Calculated properties

Q: What does PBEsol on HSE06 geometries give for Cu_La in A-type lanthanum oxide (charge +2, spin 1, about C1 symmetry, nucleus: La with 7 O at 2.29 to 2.70 Å, 2.69 Å from the atom with the most spin) (remark: a lower, rearranged state exists; the isotropic part lacks core polarization)?
A: The ¹³⁹La isotropic hyperfine coupling constant is -13.8 MHz and the axial component T of the ¹³⁹La A-tensor (A∥ = a_iso + 2T) is 12.6 MHz.